DFT results

Within r2SCAN+rVV10 on r2SCAN geometries, one impact of a neutral 5 eV O atom on rearranged form of amorphous SiO2 with F (incident along the normal, on a line that passes 0.56 Å from F 1.4 Å below the top and 0.92 Å from Si 2.3 Å below the top, slab at 0 K, at the moment of the greatest force on the projectile) (remark: not checked against measurements; one trajectory, not a mean; a learned potential made the glass) is found to have a system potential energy measured from that of the unperturbed target and the free projectile of 3.51 eV.

Within rev-vdW-DF2, the reaction Mo(CH2CHCH2)Cp(CO)2* + O* → Mo(cyclo[CCHCHCHCH])(CH2CHCH2)(CO)2* + OH* on Mo(321) precovered with 10.8 O per nm² (1.67 nm² cell) (remark: this method missed its lab check on clean surfaces' barriers; it binds differently on the clean surface; the clean surface's cell may differ in width) is found to have a coverage-induced shift of the transition-state energy from its clean-surface value, both relative to the gas phase of 4.21 eV.

An ordered monolayer of the carboxylic acid C19H38O2 (R-COOH → RCOO* + H*, R = octadecyl, H* on a surface anion) on clean β-Ga2O3(010) slab (surface density 2.91 molecules per nm², 2 in each cell) was studied in rev-vdW-DF2 (remark: this kind of calculation missed its lab check), where its monolayer thickness (top atom of the uncoated surface to top atom of the molecules, excluding H) equals 14.2 Å.

Within r2SCAN on r2SCAN+rVV10 geometries, an F atom (bonded to C of the surface) of reacted ClF3 (split into ClF (with no bond to the surface), CH3F (with CH3 from the slab, with no bond to the surface) and F (on Si)) on Si(111), with one CH3 on each top Si atom (coverage 0.87 per nm²) (remark: other products may be lower; less sure, as electrons probably drifted into a level that the hole pulls down) is found to have a Bader charge on F in the core-hole state, including the charge of the hole of 0.07 e and a core-hole-induced increase in the adsorbate's Bader electron count (overestimates CT) of 0.27.

Within HSE06, the complex formed by a vacant magnesium site and an aluminum-on-magnesium substitution in MgO (Fm-3m, No. 225) (charge +1, spin 1, about C2v symmetry, nucleus: Mg with 6 O at 2.05 to 2.14 Å, 2.14 Å from the atom with the most spin, mean of 4 alike) (remark: the sign means little, as η is near 1) is found to have a CQ(²⁵Mg) of -2.84 MHz and a quadrupole asymmetry parameter of 0.94.

Within LAK on r2SCAN geometries, 4H-SiC:Mn (P63mc, [Mn] = 3.0×10²¹ cm⁻³, 6.25% of C sites) (supercell with periodic neutral dopants, hexagonal site, 4 nearest-neighbour Si, lattice vectors of the undoped host (r2SCAN), site symmetry m, scalar-relativistic (no SOC)) (remark: not checked against measurements; another form is close in energy, and other methods may prefer it) is found to have a mean energy of the majority-spin Mn d level in the conduction band above the valence band edge of 3.91 eV, a low-energy edge of the majority-spin manganese d level in the conduction band, referenced to the valence band top of 2.72 eV, a top of the manganese d level, majority spin, in the conduction band, above the valence band edge of 5.74 eV, a filling of the majority-spin Mn d level in the conduction band of 0.0 % and a Mn-projected weight of the spin-majority Mn d states in the conduction band of 40 %.

A C atom (in C6H16HfN2; bonded to 2 H, N and C; one of 2 alike) of the adsorbed product of the step O-H* + O-Hf(NEtMe)3* → (O)2Hf(NEtMe)2* + HNEtMe (earlier: Hf(NEtMe)4 binds at O-H and loses NEtMe as HNEtMe) on hydroxylated (-111) face of monoclinic-phase ZrO2 bearing 4.5 bridging OH groups per square nanometer (adsorption density 0.75 nm⁻²) was studied in PBEsol ΔSCF on r2SCAN+rVV10 geometries (remark: its lab check passed, but had no case like this; the product may have lower forms), where its C 1s binding energy (referenced to the vacuum level of the adsorbate-free surface, calibrated to one measured line) equals 290.07 eV.

Within rev-vdW-DF2, AlCl3 adsorbed on Al/Sc-terminated Al3Sc(111) precovered with 2.5 acac per nm² (2.03 nm² cell, acac: acetylacetonate) (remark: this method missed its lab check on clean surfaces; the layer rearranges into a higher form than its reference, and a lower one may exist; the clean surface's cell may differ in width) is found to have a coverage-induced change in adsorption energy from the clean surface (positive if weaker) of -0.11 eV.

RuOF4 adsorbed on Ru(0001) with an Al precoverage of 13.8 nm⁻² (supercell area of 1.02 nm²) was studied in r2SCAN+rVV10//rev-vdW-DF2 (remark: the same calculation in rev-vdW-DF2 missed its lab check on clean surfaces; an adsorbed state may be short-lived; it may split as it lands), where its E_ads (negative if bound) equals -8.73 eV and its coverage-induced change in adsorption energy from the clean surface (positive if weaker) equals -3.33 eV.

an Hf–Cl group in place of an Hf–O• dangling bond near the interface of amorphous HfO2 on monolayer WS2 (d_int = 2.0 Å (in a-HfO2, from interface #1)) was studied in HSE06+D3(BJ) (remark: one site in one model; shallow levels aren't counted), where its thermodynamically stable charge state over the entire 1L-WS2 band gap equals 0.00 e.

Within HSE06, Mn on Ga's site next to a vacancy of N in wurtzite GaN (P63mc) (charge +3, spin 2, about Cs symmetry, nucleus: Ga with 4 N at 1.94 to 1.97 Å, 3.34 Å from the atom with the most spin) (remark: the isotropic part lacks core polarization) is found to have a smallest-magnitude principal value of the ⁶⁹Ga hyperfine tensor of 18.0 MHz, an intermediate-magnitude principal value of the ⁶⁹Ga hyperfine tensor of 18.2 MHz and a ⁶⁹Ga principal hyperfine coupling constant (largest in magnitude) of 21.2 MHz.

The reaction Ga (adatom) + Si (top layer) → Ga (top layer) + Si (adatom) (an adatom's exchange into the top layer) on clean Si(001)-2×1, strained by −1.5% in its plane (2.29 nm² cell) was studied in RPBE//r2SCAN+rVV10 (remark: not checked against measurements), where its activation barrier, largest rise from a minimum to a saddle equals 1.63 eV and its reverse barrier (largest rise from a minimum to a saddle) equals 0.91 eV.

A copper-on-gallium substitution in 3C-GaP (net spin moment: 1 μB for charge -1, 0 μB for charge -2) was studied in HSE06 (remark: such energies were too low in their lab check), where its vertical emission energy for radiative capture of an electron by the defect in charge state -1 equals 1.31 eV, its vertical photoionisation energy for electron release from charge state -2 equals 1.58 eV, its vertical emission energy for recombination of a valence band hole with the defect in charge state -2 equals 0.68 eV and its Franck-Condon photoionization energy for hole release from charge -1 equals 0.95 eV.

Within HSE06 on r2SCAN geometries, an O atom (bonded to 3 In and 1 Zn; 2.99 Å from the defect) at an O vacancy holding one H (charge +1; as H on metal; the missing O was bonded to 3 In; nearest metals In at 2.0 Å, In at 2.3 Å, In at 2.4 Å, In at 3.1 Å and In at 3.2 Å) in amorphous In-Zn mixed oxide with a molar In-to-Zn ratio of 2:1 (remark: such values missed their lab check; a learned potential made the glass; the structure isn't a minimum in HSE06; the sign means little, as η is near 1) is found to have an oxygen-17 quadrupolar coupling C_Q of 3.70 MHz.

Within r2SCAN, In on Hf's site next to Lu on Hf's site in monoclinic HfO2 (P21/c) (net spin 0 μB at charge 0 and 1 μB at charge -1) (remark: one charge is never the lowest (negative U); such values missed their lab check) is found to have an E(q = -1, Req of q = 0) − E(q = -1, Req of q = -1) of 3.96 eV.

the reaction NbH3Cp2(g) + 13/3 SiH2I2(g) → NbSi2(s) + cyclo[CH(SiH3)CHCHCHCH](g) + 5/3 CH3CCH(g) + 4/3 SiI2(g) + 1/2 H2(g) + 6 HI(g) was studied in optB88-vdW//rev-vdW-DF2 (remark: this method missed its lab check, putting depositions too far uphill), where its reaction energy (electronic) equals 7.28 eV, its Gibbs free energy of reaction at 200 °C and 1 bar partial pressure of each gas equals 3.38 eV, its Gibbs free energy of reaction at 300 °C and 1 bar partial pressure of each gas equals 2.63 eV and its Gibbs free energy of reaction at 400 °C and 1 bar partial pressure of each gas equals 1.88 eV.